First-principles data

*MoF5 → *MoF4 + *F on C2H5*-precovered Mo(110), 3.6 C2H5* nm⁻², lateral cell area: 1.12 nm² / harmonic transition-state theory on optB88-vdW//rev-vdW-DF2 (remark: the same calculation in rev-vdW-DF2 missed its lab check on clean surfaces' barriers; may be too fast, as any rise to the separated fragments isn't counted) / log10 of the reactive sticking coefficient at 300 °C, neglecting site blocking by the layer 0.0
reaction Ru(PhEt)(chd)* → Ru(cyclo[C(CH2CH2)CHCHCHCHCH])(chd)* + H* on Ru(10-15) precovered with 11.8 H per nm², 1.69 nm² cell, PhEt: ethylbenzene, chd: 1,3-cyclohexadiene / harmonic transition-state theory on r2SCAN+rVV10//rev-vdW-DF2 (remark: the same calculation in rev-vdW-DF2 missed its lab check on clean surfaces' barriers; any barrier to entering the layer is left out; may be too fast, as any rise to the separated fragments isn't counted) / log10 of the reactive sticking coefficient at 300 °C, neglecting site blocking by the layer 0.0
*H2O → *OH + *H on CH2CHCH2*-precovered Ir(211), 1.8 CH2CHCH2* nm⁻², lateral cell area: 1.09 nm² / harmonic transition-state theory on RPBE//rev-vdW-DF2 (remark: any barrier to entering the layer is left out) / log10 of the reactive sticking coefficient at 300 °C, neglecting site blocking by the layer -5.6